Simulation summary

According to scalar-relativistic r2SCAN, an isolated pair of neutral V and Cd atoms (lowest electronic state found, the interaction energy over the bare nuclei's repulsion) (remark: not checked against measurements; r2SCAN's free V atom has a configuration that isn't the lowest in CCSD(T)) has a screening function (1 Å apart) of 0.00873, a screening function (1.1 Å apart) of 0.00636, a screening function (1.2 Å apart) of 0.00468, a screening function (1.3 Å apart) of 0.00339, a screening function (1.4 Å apart) of 0.00244 and a screening function (1.5 Å apart) of 0.00176.